Simulation summary

B-substituted GaN in the layered hexagonal phase, kept flat, with B at 8.33% cation-site occupancy, cell and ions relaxed to zero stress, single Ga$_{44}$B$_4$N$_{48}$ SQS cell | r²SCAN (remark: not checked against measurements) | unit-cell parameter a 3.208 Å | cell length c 5.007 Å
a-Ga-Zn-O (cation ratio Ga:Zn = 5:1), O atom (neighbours Ga at 1.79 Å (which has 3 O), Ga at 1.92 Å (5 O), Ga at 2.02 Å (5 O); 3.16 Å from the defect) at an O vacancy holding one H (charge 0; as H on metal; the missing O was bonded to 2 Ga and 1 Zn; nearest metals Ga at 1.8 Å, Ga at 2.0 Å, Zn at 2.4 Å, Ga at 3.1 Å and Ga at 3.1 Å) | HSE06 on r²SCAN geometries (remark: not checked against measurements; a learned potential made the glass; this form is never the stable one in HSE06) | isotropic component of the ¹⁷O hyperfine tensor -32.3 MHz | smallest-magnitude principal value of the ¹⁷O hyperfine tensor -15.4 MHz | intermediate-magnitude principal value of the ¹⁷O hyperfine tensor -16.3 MHz | largest-magnitude principal value of the ¹⁷O hyperfine tensor -65.3 MHz
InGaZnO$_4$ (amorphous), Ga atom (with a share of the trapped electrons; neighbours O at 1.93, 1.94, 2.07 and 2.31 Å; nearest metal Ga at 2.49 Å; 4.91 Å from the defect) at an O vacancy holding one H (charge -1; as H on metal; the missing O was bonded to 2 Ga and 1 Zn; nearest metals Ga at 1.9 Å, Zn at 2.1 Å, Ga at 2.7 Å, Ga at 3.1 Å and Zn at 3.4 Å) | r²SCAN (remark: a learned potential made the glass; it may ionize in a larger cell; metals trap two of the electrons, and in HSE06 such forms are almost never as stable as charge +1) | defect-induced increase in the s-electron population of the atom's sphere 0.17
Si adlayer on the mixed Co/Si-terminated CoSi$_2$(110) surface, slab area 1.21 × 10⁻¹⁴ cm² per cell | rev-vdW-DF2 (remark: lies above a mixture of thinner and denser layers in rev-vdW-DF2) | electron work function at a surface coverage of 9.9 nm⁻² 4.68 eV | mean Bader partial charge summed over each adsorbate, at 9.9 adsorbates per square nanometer 0.07 e